1. thallium hexachloroplatinate(111) surface in Fm-3m, No. 225, 22.4 Å film: TM valence band maximum below the vacuum level 6.8 eV
2. CoPdP in P4/nmm, (100) surface, 5.3 Å film: DFT-PBEsol D(E) averaged from about 0.2 eV below to about 0.2 eV above EF 0.595 states/eV per atom
3. Sc2FeRh5B2 in P4/mbm: DFT-r2SCAN D(E) averaged from about 0.4 eV below to about 0.4 eV above EF 0.337 states/eV per atom, electron spin polarization in an energy window around EF -11.67 %, largest on-site spin moment 3.485 Bohr magnetons
4. MnGe4Se5 in I4: optPBE-vdW (remark: doubtful: it includes the strain energy of another functional's geometry) formation energy -0.2 eV per atom
5. In4AlN2As3 in R3m, (11-20) surface, 5.9 Å film: DFT-PBEsol electron affinity χ 4.6 eV
6. Fe2 Pt1 in Fd-3m, No. 227, platinum-site iridium (IrPt), 1 in 8: rMS-RPBEl (remark: doubtful) net μ_spin per cell 46.7 Bohr magnetons
7. Co1 Cu7(010) surface in P2_1/m, No. 11, 6.2 Å film: DFT-HSE06 (remark: doubtful: it includes the strain energy of another functional's geometry) surface energy 1.5 J/m²
8. Ge2 Nb2 Ti1 in P4/mbm, No. 127: PBEsol+DMFT maximum long-time d-shell magnetic moment in the paramagnetic phase 0.068 Bohr magnetons, largest instantaneous d-electron local moment 1.730 Bohr magnetons, mass enhancement factor 1.134